r²SCAN with half a core hole run on InGaZnO4 (amorphous), O atom (of a hydroxyl; neighbours Zn at 2.05 Å (which has 4 O), Zn at 2.09 Å (5 O), In at 2.28 Å (6 O); H at 0.971 Å; 0.97 Å from the defect) at interstitial H (charge +1; as a hydroxyl; nearest metals Zn at 2.3 Å, Zn at 2.3 Å, Zn at 2.5 Å, In at 2.6 Å and Ga at 2.9 Å), 1 eV broadening, energies calibrated against the measured ZnO peak (remark: not checked against measurements; a learned potential made the glass) finished: σ_abs at the only O K-edge peak = 1.73 Mb